{"compound": "Mg2YPd4Al", "space_group": "R-3m", "system": "(11-20) surface, 9.0 Å film", "method": "r2SCAN+D3(BJ)", "work function [eV]": 3.89}
{"compound": "Pt4Cu3Al3", "space_group": "P1", "system": "neutral Pt vacancy (next to 3 Al, 5 Cu and 3 Pt), 30-atom cell", "method": "DFT (r2SCAN)", "mean outward NN displacement Δr around the defect [Å]": -0.124, "largest displacement magnitude among host-lattice atoms [Å]": 1.743}